First-principles data

At the HSE level, Tc replacing Al (Tc_Al) in sapphire (Al2O3) (charge +3, spin 1/2, about C1 symmetry, nucleus: Tc with 6 O at 1.76 to 1.97 Å, part of the defect and with the most spin) (remark: not checked against measurements) shows a quadrupole coupling eQVzz/h of ⁹⁹Tc of -37.3 MHz and a field-gradient asymmetry η of 0.23.
At the HSE level, Tc replacing Ti (Tc_Ti) in rutile TiO2 (charge -2, spin 3/2, about Cs symmetry, nucleus: Tc with 6 O at 1.97 to 2.06 Å, part of the defect and with the most spin) (remark: not checked against measurements; this charge is never the stable one) shows a quadrupole coupling eQVzz/h of ⁹⁹Tc of -16.8 MHz and a field-gradient asymmetry η of 0.71.
At the r2SCAN on HSE06 geometries level, substitutional Tc on the Ga site in β-Ga2O3 (charge +1, spin 3/2, on the Ga site with 6 O at a mean 2.00 Å, about Cs symmetry, nucleus: Tc with 6 O at 1.97 to 2.05 Å, part of the defect and with the most spin) (remark: not checked against measurements) shows a quadrupole coupling eQVzz/h of ⁹⁹Tc of -12.8 MHz.